## Ge5HfN8 (R-3m)
LDA results
V/N: 10.4 Å3/atom